{"formula": "Hf2TaC2", "sg": "#15", "xc": "r²SCAN", "cell volume per atom [Å^3/atom]": 14}
{"formula": "Rb2ThBr4F2", "sg": "C2/m", "xc": "r2SCAN+rVV10", "cell volume per atom [Å^3/atom]": 31}
{"formula": "K2LiLuCl6", "sg": "#225", "xc": "r2SCAN+rVV10", "cell volume per atom [Å^3/atom]": 26}
{"formula": "K6Co2O7", "sg": "#14", "xc": "r2SCAN+U", "cell volume per atom [Å^3/atom]": 18}